OH-terminated amorphous SiO2 (4.1 OH nm⁻²), reaction O-H* + Ru(EtCp)2 → O-Ru(EtCp)* + EtCpH (Ru(EtCp)2 = bis(ethylcyclopentadienyl)ruthenium) at a full inhibitor layer of (diethylamino)trimethylsilane (bound by SiMe3(NEt2) + H* → SiC3H9* + C4H11N; 2.8 per nm²), less one molecule per cell,, 1.45 nm² supercell, gas pressure 10 Pa
functional: transition-state theory on ωB97M-V//r2SCAN+rVV10
remark: not checked against measurements; one patch of a glass that a learned potential made; the slab has a lower form; with estimated vibrations
log₁₀ of the net reaction rate per surface site (s⁻¹) at 150 °C, side reactions ignored: -24.8
log₁₀ of the net reaction rate per surface site (s⁻¹) at 250 °C, side reactions ignored: -20.7
log₁₀ of the net reaction rate per surface site (s⁻¹) at 350 °C, side reactions ignored: -17.9